{"formula": "rhombohedral Au2SiTe5W", "sg": "R3m", "xc": "r2SCAN+rVV10", "formation energy per atom [eV atom⁻¹]": -0.06}
{"formula": "orthorhombic Bi2Se3 (bismuth selenide)", "sg": "Fddd", "xc": "r2SCAN+rVV10", "formation energy per atom [eV atom⁻¹]": -0.41, "measured": "Bi2Se3 (R-3m): formation enthalpy -139.95 kJ/mol"}